crystal  space group  case  method  remark  result
BaInTeO6  P312  (11-20) surface, 8.2 Å film  HISS  -  mean density of states in a window of roughly ±0.2 eV centred on EF 0.436 states/eV per atom
tetragonal Ba₂TaS₂Se₂  I4/mmm  (100) face, d_slab = 11.9 Å  r2SCAN meta-GGA  -  mean density of states in a window of roughly ±0.2 eV centred on EF 0.420 states/eV per atom
IrNi5  Amm2  -  v2-sregTM  -  mean density of states in a window of roughly ±0.2 eV centred on EF 1.529 states/eV per atom; spin polarization near the Fermi level -61.59 %; largest on-site spin moment 0.808 μB
tetragonal LaZnRhGe₂  I-4m2  (100) face, d_slab = 6.2 Å  r2SCAN meta-GGA  -  mean density of states in a window of roughly ±0.2 eV centred on EF 0.614 states/eV per atom
tetragonal CaCuSn  P4/nmm  -  r2SCAN meta-GGA  -  mean density of states in a window of roughly ±0.2 eV centred on EF 0.462 states/eV per atom
Hf3Cu4Si2  P-62m  -  HSE03  -  mean density of states in a window of roughly ±0.2 eV centred on EF 0.278 states/eV per atom
orthorhombic Mo₃CrC₄  Imm2  (100) face, d_slab = 5.7 Å  r2SCAN meta-GGA  -  mean density of states in a window of roughly ±0.2 eV centred on EF 0.555 states/eV per atom
tetragonal V₂Ir₃Al  P4/mmm  (110) face, d_slab = 3.9 Å  rMS-RPBEl  -  mean density of states in a window of roughly ±0.2 eV centred on EF 1.119 states/eV per atom
TaRh₂Al  -  (110)-oriented film, roughly 10 Å in thickness, outermost Al sites occupied by In  HSE06 hybrid DFT  doubtful  mean density of states in a window of roughly ±0.2 eV centred on EF 0.552 states/eV per atom
orthorhombic La₅Sn₂Ge  Pbam  (010) face, d_slab = 19.0 Å  mBEEF  -  mean density of states in a window of roughly ±0.2 eV centred on EF 0.986 states/eV per atom
orthorhombic TaCo₂B₄  Immm  (001) face, d_slab = 18.5 Å  v2-sregTM  -  mean density of states in a window of roughly ±0.2 eV centred on EF 0.402 states/eV per atom
tetragonal Cu₂VS₄  P-42m  atomically thin sheet, 1-layer slab  HSE06+D3(BJ)  -  mean density of states in a window of roughly ±0.2 eV centred on EF 0.824 states/eV per atom